crystal; space group; case; functional; remark; result
rhombohedral Sn5SSe3Te; R3m; using the Ge5SSe3Te cell parameters; DFT (LDA); doubtful: it relaxed to a cell whose proportions differ from the given one's by over 8%; near-Fermi-level density of states (DOS, window half-width ≈ 0.2 eV) 0.089 states/eV per atom
Nb2GaC MAX phase; -; biaxial ε∥ = +0.75%, (0001) plane; DFT-PBEsol; -; "near-Fermi-level density of states (DOS, window half-width ≈ 0.2 eV) 0.433 states/eV per atom; strain energy 1.503 meV atom⁻¹; average in-plane stress (tensile positive) 2.243 GPa"
tetragonal Ir2CuZn5; I4/mmm; using the Ni2CuZn5 cell parameters; r2SCAN+rVV10; -; near-Fermi-level density of states (DOS, window half-width ≈ 0.2 eV) 0.357 states/eV per atom
tetragonal Hf2Ti2O; P4/mmm; ε_[110] = +1%, uniaxial; DFT-HSE06; -; "near-Fermi-level density of states (DOS, window half-width ≈ 0.2 eV) 0.499 states/eV per atom; strain energy 1.087 meV atom⁻¹; longitudinal stress in uniaxial tension (+) or compression (−) 2.346 GPa"
CoInSi; P21/m; +3% biaxial strain in the (010) plane, other dimensions held; vdW-DF3-opt2; -; near-Fermi-level density of states (DOS, window half-width ≈ 0.2 eV) 0.557 states/eV per atom
Ti2MoPt; Fm-3m; on the lattice of Hf2MoPt; TM; -; "near-Fermi-level density of states (DOS, window half-width ≈ 0.2 eV) 0.460 states/eV per atom; Fermi-surface average of vF 2.922 10⁵ m/s"
WAl; P4/nmm; -; DFT-r2SCAN; -; "near-Fermi-level density of states (DOS, window half-width ≈ 0.2 eV) 0.419 states/eV per atom; Fermi-surface average of vF 5.016 10⁵ m/s; directionally averaged bare plasma frequency 4.548 eV; intraband plasma frequency ωp (E ∥ ab) 5.149 eV; intraband plasma energy for polarisation parallel to the c axis 3.006 eV; orientationally averaged ρλ figure of merit 14.05 10⁻¹⁶ Ω m²"
monoclinic V4Pt; C2/m; -; DFT-r2SCAN; -; near-Fermi-level density of states (DOS, window half-width ≈ 0.2 eV) 1.029 states/eV per atom
orthorhombic SrSnAs; Cmcm; -; DFT-HSE06; doubtful; near-Fermi-level density of states (DOS, window half-width ≈ 0.2 eV) 0.365 states/eV per atom
cubic MgScAu2; Fm-3m; -; SOGGA; -; "near-Fermi-level density of states (DOS, window half-width ≈ 0.2 eV) 0.496 states/eV per atom; Fermi-surface average of vF 7.511 10⁵ m/s; directionally averaged bare plasma frequency 6.588 eV; orientationally averaged ρλ figure of merit 9.163 10⁻¹⁶ Ω m²"
tetragonal Y4InZn; P4/mmm; -; DFT-HSE06; -; "near-Fermi-level density of states (DOS, window half-width ≈ 0.2 eV) 0.804 states/eV per atom; VRH shear modulus G 33.13 GPa; VRH Young's modulus 81.99 GPa; C11 88.62 GPa; C12 26.70 GPa; C13 40.61 GPa"
MgPt5; Cmmm; +1.5% uniaxial strain along [100]; BLYP; -; near-Fermi-level density of states (DOS, window half-width ≈ 0.2 eV) 0.807 states/eV per atom
tetragonal NiCu2Sn; P4/mmm; -; r2SCAN-L; -; "near-Fermi-level density of states (DOS, window half-width ≈ 0.2 eV) 0.442 states/eV per atom; Fermi-surface average of vF 7.168 10⁵ m/s"
Mg2Pd2Ga; Immm; -; optB88-vdW; -; near-Fermi-level density of states (DOS, window half-width ≈ 0.2 eV) 0.359 states/eV per atom
tetragonal LaNi2As2; I4/mmm; (001) in-plane biaxial strain of +1.5%, no out-of-plane cell relaxation; DFT-HSE06; -; "near-Fermi-level density of states (DOS, window half-width ≈ 0.2 eV) 0.312 states/eV per atom; strain energy 6.219 meV atom⁻¹; average in-plane stress (tensile positive) 3.893 GPa"
tetragonal MgLaAuGe2; I-4m2; -; DFT-HSE06; -; near-Fermi-level density of states (DOS, window half-width ≈ 0.2 eV) 0.385 states/eV per atom